oxygen vacancy close to the interface between amorphous SiO2 and (-201) β-Ga2O3, 5.1 Å into the amorphous SiO2 from interface 1, total charge 0, reaction: Si-Si + H2O → Si-OH + H-Si by r2SCAN+rVV10 (remark: one path at one site in one model; an end point may not be fully relaxed; the path dips below its end; not checked against measurements) => energy of the final state relative to the neutral site alone and H2O in the gas -1.38 eV
the reaction CH2CHCH* + O* → CHCHCH* + OH* on Rh(100) by rev-vdW-DF2 (remark: a lower path, on which other bonds change too, may exist) => C-H distance in the transition state (breaking bond) 1.45 Å, H-O distance in the transition state (forming bond) 1.35 Å, magnitude of the transition state's imaginary frequency (rigid slab) 1575 cm-1, net Bader charge on the adsorbate in the transition state -0.95 e, zero-point correction to the forward barrier -0.11 eV
amorphous In-Ga-Zn oxide (In:Ga:Zn = 2:3:1), O atom (bonded to 1 In and 2 Ga at 1.82 to 2.10 Å), defect-free, quenched sample 7 by r2SCAN with semicore states (remark: such values missed their lab check; a learned potential made the glass) => quadrupole coupling C_Q of ¹⁷O 5.17 MHz
cubic NiSi2 (Fm-3m, cubic), Au on the Ni site (Au_Ni) by optB86b-vdW on r2SCAN geometries (remark: not checked against measurements) => solution energy (against bulk Au and bulk Ni) 2.49 eV
monoclinic HfO2 (P21/c, monoclinic), Cu on the Hf site (Cu_Hf), 1E20 defects/cm3, defect charge -2 e, 1 unpaired e⁻, Cu relaxed away from the ideal site, free-carrier scattering not included by PBEsol (partly with r2SCAN force constants) + T-matrix and Boltzmann transport (remark: the same calculation in r2SCAN missed its lab check on dopants that give free carriers; leaves out scattering by the defect's spin or reorientation; the host's anharmonic force constants fit less well than usual) => mean phonon-defect scattering rate from the mass change alone (1.5 THz) 0.47 ns⁻¹, mean phonon-defect scattering rate from the mass change alone (2 THz) 1.5 ns⁻¹, mean phonon-defect scattering rate from the mass change alone (3 THz) 9.0 ns⁻¹, mean phonon-defect scattering rate from the mass change alone (4 THz) 33 ns⁻¹, mean phonon-defect scattering rate from the mass change alone (6 THz) 47 ns⁻¹, mean phonon-defect scattering rate from the mass change alone (8 THz) 42 ns⁻¹
reaction SiCl* → Cl* + Si* on Ru/Si-terminated CsCl-type RuSi(110) precovered with 6.2 P per nm², in-plane cell area 0.97 nm² by r2SCAN+rVV10//rev-vdW-DF2 (remark: not checked against measurements; the surface itself rearranges) => reaction energy (each species adsorbed separately) 1.00 eV
Si, Co interstitial (Co_i), charge 0, spin 1/2, about D3d symmetry, nucleus: Si with 4 Si at 2.36 Å, 5.88 Å from the atom with the most spin, mean of 2 alike by HSE06 (remark: not HSE06's ground state) => net spin on the atom (in its Voronoi cell) 0.002 electrons, net p spin on the atom (in its PAW sphere) 0.001 electrons
α-Al2O3 (R-3c), C on O's site next to C on O's site, in its lowest form at each charge by HSE06 (remark: the supercell may bias an open shell's anisotropy; not checked against measurements) => slope of the formation energy with tensile biaxial strain in the (001) plane (charge 0) -299 meV/%, slope of the formation energy with tensile strain under uniaxial stress along [100] (charge 0, minimum over orientations) -136 meV/%, slope of the formation energy with tensile strain under uniaxial stress along [100] (charge 0, maximum over orientations) -65 meV/%
interstitial Mn atom in fluorinated silicate glass (SiOF) containing 7% F, averaged over the lowest-energy site in each cell by PBEsol on r2SCAN geometries (remark: not checked against measurements; the glass is a bond-switching model) => transition level above valence band (+2/0) 2.84 eV
bare In0.5Ga0.5As(110), recoil ejection of In from the surface, kick along the outward normal to the In atom, which has 3 In-As bonds to the surface and lies 0.71 Å below the highest atom, 1.46 nm² cell at 0 K by HSE06 on r2SCAN geometries (remark: not checked against measurements) => frozen-atom removal energy (to take neutral In far away with every atom frozen) 5.30 eV
4H-SiC (P63mc, hexagonal), H interstitial paired with vanadium on the Si site, 4H polytype, charge -2, spin 1, on the quasi-cubic site of Si, about Cs symmetry, nucleus: Si with 4 C at 1.84 to 1.96 Å and 1 H at 1.86 Å, 2.97 Å from the atom with the most spin by r2SCAN on HSE06 geometries (remark: the isotropic part lacks core polarization) => isotropic ²⁹Si hyperfine coupling a -15.9 MHz, axial ²⁹Si hyperfine coupling b (A∥ = a + 2b) -0.68 MHz
tetragonal Al3Hf (I4/mmm, tetragonal), free-standing 2.88 nm thick (001) film, D022-ordered, 13-monolayer slab, Al termination at both surfaces, T = 300 K, current parallel to [110] by RPBE on rescaled r2SCAN geometries (remark: not checked against measurements) => ballistic conductance per width 14.8 G₀/nm, ballistic conductance per cross-sectional area 0.395 ×10¹⁵ S/m², ratio to the bulk's ballistic conductance per area 0.869, ratio to the bulk's conductivity (at the same constant relaxation time) 0.687